Formula, Symmetry, Functional, Mean atomic volume [Å^3/atom]
Sc6TaNbO2, Fm-3m, hybrid DFT (HSE06), 17.4